Computed values

ordered Mg0.4Zn0.6O (Imm2, orthorhombic) by PET-OMAD-S (machine-learned potential) => K0 132 GPa